CaLaPd4Ge4 [C2/m], +1.5% uniaxial strain along [010] | PET-OMat-S (machine-learned potential) | atomic volume 19.7 A^3/atom
Ta2NbWC4 [P-6m2] | r²SCAN | a-axis length 3.013 Å | lattice parameter c 11.45 Å | density 12.66 g/cm^3 | mean nearest-neighbour (NN) spacing 2.232 Å | shortest C–neighbor distance in the first coordination shell 2.209 Å | maximum distance from C to its first-shell neighbors 2.296 Å